[DD-RSH-CAM] CaZnO2 (space group Pnma), neutral O vacancy (6-fold site), 32-atom cell: theoretical width of the largest electronic gap close to E_F = 3.467 eV, theoretical E_gap (HOMO-LUMO) = 3.467 eV
[hybrid DFT (HSE06)] stannite Cu2HgGeS4, Co on the Ge site, substituted fraction x = 1/5: theoretical width of the largest electronic gap close to E_F = 0.905 eV, theoretical E_gap (HOMO-LUMO) = 0.000 eV, M_tot per cell = 1 μB, max. atomic spin moment m_s = 2.256 μB [expt.: undoped Cu2HgGeS4 (high-temperature orthorhombic, Pmn21): band gap = 1.6 eV]
[HSE12s] AgZrPO5 (space group C2/c, no. 15): theoretical width of the largest electronic gap close to E_F = 5.053 eV, theoretical E_gap (HOMO-LUMO) = 5.053 eV
[GW (G₀W₀@r2SCAN)] Al4CO4 (space group Cmc21, no. 36): theoretical width of the largest electronic gap close to E_F = 5.941 eV, theoretical E_gap (HOMO-LUMO) = 5.941 eV